First-principles data

## the gas-phase dissociative ionization e⁻ + SnMeBr3 → SnBr3 + CH3⁺ + 2 e⁻
ωB97M-V//ωB97X-D3(BJ) results
remark: not checked against measurements
thermochemical threshold energy at 0 K: 12.53 eV

## dissociative (e,2e) ionization of gas-phase TeH(SH) to SH⁺ and neutral TeH
CCSD(T)//ωB97X-D3(BJ) results
remark: not checked against measurements
thermochemical threshold energy at 0 K: 12.41 eV